{"formula": "V3Mo2Ru", "sg": "P4/mmm, no. 123", "case": "(110)-oriented surface, 8.5 Å film", "xc": "GGA-PBEsol", "density of states within about 0.2 eV of the Fermi level [states/eV per atom]": 0.951}
{"formula": "La4PdAg3", "sg": "P4/mmm, no. 123", "case": "(110)-oriented surface, 7.9 Å film", "xc": "AM05", "density of states within about 0.2 eV of the Fermi level [states/eV per atom]": 1.174}